Gd substituting for Mo in MoP (P3m1) (1 in 18) was studied in PBEsol, where its average DOS within approximately ±0.4 eV of the Fermi level equals 0.424 states/eV per atom, its spin polarisation in the vicinity of the Fermi level equals -0.72 %, its M_tot per cell equals 6.905 μ_B and its largest local spin magnetic moment μ_spin equals 6.886 μ_B.